Ti-V-Mo compound Ti₂VMo₂ (space group R3̄m, No. 166), (011̄8) face
functional: r2SCAN meta-GGA
workfunction: 4.12 eV

hafnium silicide (Hf₃Si₂) (space group P4/mbm, No. 127), (310) face
functional: r2SCAN meta-GGA
workfunction: 3.93 eV

Ti-Nb compound TiNb₅ (space group Cmmm, No. 65), (131) face
functional: r2SCAN meta-GGA
workfunction: 4.57 eV

CoS2 (space group Pa-3), (110) surface
functional: r2SCAN meta-GGA
workfunction: 5.44 eV